r2SCAN meta-GGA predicts that Sc6C2S (P-31m) has a R at λ = 450 nm of 30 %, a R at λ = 550 nm of 30 %, a R at λ = 633 nm of 33 % and a R at λ = 650 nm of 35 %.
r2SCAN meta-GGA gives Ti5Rh6Al (Immm) an E_form of -0.89 eV atom⁻¹.
r2SCAN + spin-orbit coupling gives KCrAlH6 (P-6m2) a magnetic anisotropy constant K of -0.54 MJ/m³ and a magnetocrystalline anisotropy energy of -0.33 meV per magnetic atom.
r2SCAN meta-GGA predicts that TbAu2Si2 (I4/mmm, tetragonal) has a C_abs/V of a small sphere in water (400–700 nm) of 13 μm²/μm³ and a C_abs/V of a small sphere in water (700–1350 nm) of 6.1 μm²/μm³.
HSE06 hybrid DFT gives Rb2SnO2 (P2_12_12_1, orthorhombic) a computed minimum direct energy gap of 3.02 eV, a computed band gap with SOC of 3.02 eV and a computed spin-orbit-corrected direct band-gap energy of 3.02 eV.
r2SCAN+rVV10 predicts that YScTe2 (P-3m1) has a CIE 1976 lightness of 56, an a* of 14, a b* value of 3 and a chroma in the CIE L*a*b* colour space of 14.
r2SCAN meta-GGA gives SrAuInGa2 (Imm2) a CIE 1976 lightness of 81, an a* of 1, a b* value of 4 and a chroma in the CIE L*a*b* colour space of 4.
r2SCAN+rVV10 predicts that Fr6I5Cl (C2/m, monoclinic) has an average Bader volume of Fr of 47.4 Å^3, an average Bader volume of I of 63.3 Å^3 and an average Bader volume of Cl of 42.4 Å^3.
r2SCAN+rVV10 gives KAu3SeS (P3m1) a per-atom electron population of the occupied K(3p) states of 6.0, a DOS-weighted average of E − E_VBM over occupied K 3p states of -14.48 eV, a per-atom electron population of the occupied Au(5d) states of 9.6, a DOS-weighted average of E − E_VBM over occupied Au 5d states of -3.85 eV, a per-atom electron population of the occupied Se(4p) states of 4.7 and a DOS-weighted average of E − E_VBM over occupied Se 4p states of -3.47 eV.
r2SCAN meta-GGA gives NiPd4Ag (P4/mmm, tetragonal) an imaginary part of the dielectric constant due to interband transitions at 0.5 eV of 88, an imaginary part of the dielectric constant due to interband transitions at 0.75 eV of 57, an imaginary part of the dielectric constant due to interband transitions at 1 eV of 43, an imaginary part of the dielectric constant due to interband transitions at 1.25 eV of 30, an imaginary part of the dielectric constant due to interband transitions at 1.5 eV of 25 and an imaginary part of the dielectric constant due to interband transitions at 2 eV of 16.
r2SCAN+U gives RbLi6NpO6 (R-3m, rhombohedral) an average Bader volume of Rb of 22.4 Å^3, an average Bader volume of Li of 3.0 Å^3, an average Bader volume of Np of 15.2 Å^3 and an average Bader volume of O of 16.6 Å^3.
r2SCAN meta-GGA gives NaBi2OsO6 (R3, rhombohedral) a magnitude of the spin contribution to the osmium magnetic moment in the presence of SOC of 1.24 μ_B.